Calculated properties

r2SCAN+U gives TiVO4 (#65) an elastic tensor component C44 of 127 GPa, an elastic tensor component C55 of 146 GPa and an elastic tensor component C66 of 56.4 GPa.
r2SCAN gives CaIrIn (#62) a density of electronic states at ε_F of 0.45 per eV per atom.
r2SCAN gives CaMg2Au2In2 (#166) an imaginary part of the interband dielectric function at 0.5 eV of 62, an imaginary part of the interband dielectric function at 0.75 eV of 51, an imaginary part of the interband dielectric function at 1 eV of 26, an imaginary part of the interband dielectric function at 1.25 eV of 19, an imaginary part of the interband dielectric function at 1.5 eV of 12 and an imaginary part of the interband dielectric function at 2 eV of 8.0.
r2SCAN gives Ca4InBi (#123) a N(E_F) with SOC of 0.07 per eV per atom.
r2SCAN predicts that Ca3MgIn (#63) has an elastic tensor component C44 of 30.2 GPa, an elastic tensor component C55 of 12.8 GPa and an elastic tensor component C66 of 29.5 GPa.
r2SCAN+rVV10 shifted to the HSE06 gap predicts that AgC4NH3I (#2) has an index of refraction at 27° to the b-axis for a wavelength of 589 nm of 1.97, a principal refractive index at 589 nm (axis inclined 33° to c) of 2.08 and a refractive index at 589 nm for light polarized at 49° to a of 2.28.
r2SCAN gives V2FePt2 (C2/m) a density of electronic states at ε_F of 0.88 per eV per atom.
r2SCAN predicts that Sc2PtAl8 (#123) has a Sc 3d electron count per atom (filled states) of 2.2, a mean energy of the filled scandium 3d states measured from the Fermi level of -2.23 eV, a Pt 5d electron count per atom (filled states) of 9.0, a mean energy of the filled platinum 5d states measured from the Fermi level of -5.29 eV, an Al 3p electron count per atom (filled states) of 2.2 and a mean energy of the filled aluminum 3p states measured from the Fermi level of -3.87 eV.
r2SCAN predicts that V6FeNi (#200) has an average partial charge on vanadium by Bader partitioning of 0.50 e, an average partial charge on iron by Bader partitioning of -1.49 e and an average partial charge on nickel by Bader partitioning of -1.53 e.
r2SCAN+rVV10 gives Hg3In2S6 (R3) an electron eff. mass (ab plane) of 0.16 m_0 and a m_e*[001] of 0.14 m_0.
r2SCAN gives Y2WO4(TeO3)2 (#15) a calculated lowest direct bandgap of 3.63 eV and a calculated fundamental gap including spin–orbit effects of 3.60 eV.
r2SCAN+U gives Cr(PO4)(OH) (#2) a Cr 3d electron count per atom (filled states) of 3.9, a mean energy of the filled chromium 3d states measured from the Fermi level of -3.41 eV, a H 1s electron count per atom (filled states) of 0.3, a mean energy of the filled hydrogen 1s states measured from the Fermi level of -6.64 eV, a P 3p electron count per atom (filled states) of 1.0 and a mean energy of the filled phosphorus 3p states measured from the Fermi level of -5.71 eV.
r2SCAN gives CeRh2Ge2 (#139) a main component V_zz of the EFG tensor at Rh of -2.75 ×10²¹ V/m², an asymmetry parameter η of the Rh EFG tensor of 0.00, a main component V_zz of the EFG tensor at Ge of 5.35 ×10²¹ V/m², an asymmetry parameter η of the Ge EFG tensor of 0.00, a magnitude of e²qQ/h at the Ge site of 25.4 MHz and a highest NQR transition frequency for Ge of 4.23 MHz.
r2SCAN gives Pd4Cu5Au (#123) an imaginary part of the interband dielectric function at 3 eV of 9.6 and an imaginary part of the interband dielectric function at 5 eV of 5.4.
r2SCAN+rVV10 shifted to the HSE06 gap predicts that K2TcI2Br4 (#12) has a principal refractive index at 589 nm (axis inclined 15° to c) of 2.40, a refractive index n along [010] at λ = 589 nm of 2.40 and a refractive index at 589 nm for light polarized at 50° to a of 2.75.
r2SCAN gives Ce4PaO10 (#87) a size of the spin moment per cerium atom with spin-orbit interaction included of 0.23 Bohr magnetons and a total spin mag. moment incl. SO coupling of 0.88 μB per formula unit.
r2SCAN predicts that Ti4PdIn (#123) has an optical dielectric constant (real part, 633 nm) of -3.0 and an absorptive part ε_2 of the complex permittivity for 633 nm light of 30.
r2SCAN + spin-orbit coupling gives LuCrO4Cl (C2/m) a magnitude of the valence-band spin splitting of 0.00 meV, a coefficient α of the SOC-induced valence-band spin splitting of 0.00 eV Å, a CB spin splitting of 0.00 meV and a linear spin-splitting coefficient of the conduction band of 0.00 eV Å.
r2SCAN+rVV10 gives Sn(OH)Br (#12) a main component V_zz of the EFG tensor at Sn of -15.6 ×10²¹ V/m², an asymmetry parameter η of the Sn EFG tensor of 0.22, a main component V_zz of the EFG tensor at O of 9.87 ×10²¹ V/m², an asymmetry parameter η of the O EFG tensor of 0.29, a magnitude of e²qQ/h at the O site of 6.11 MHz and a highest NQR transition frequency for O of 1.80 MHz.
r2SCAN+U predicts that K3MnF6 (#14) has a mean atomic volume of 17 Å^3/atom.
r2SCAN+rVV10 predicts that CaAu2F12 (C2) has a m*_DOS,h of 18 m_0, a N_v at 300 K of 1.9e+21 cm⁻³ and an E(VB) − E(VB−1) of 0.01 eV.
r2SCAN gives TbPtGe2 (Immm) a plasma frequency ω_p of 3.43 eV, a root mean square (RMS) electron velocity on the Fermi surface of 5.64 ×10⁵ m/s, a ρλ of 25.6 ×10⁻¹⁶ Ω m², a lowest plasma frequency ω_p of 2.44 eV, a ħω_p (max) of 4.13 eV and a figure of merit ρλ along the optimal transport axis of 18.7 ×10⁻¹⁶ Ω m².
r2SCAN predicts that La3CuIn3Ge2 (P-62m) has a ΔE_f of -0.7 eV atom⁻¹.
r2SCAN+rVV10 predicts that FrLuZnTe3 (#63) has an average partial charge on francium by Bader partitioning of 0.79 e, an average partial charge on lutetium by Bader partitioning of 1.82 e, an average partial charge on zinc by Bader partitioning of 0.54 e and an average partial charge on tellurium by Bader partitioning of -1.05 e.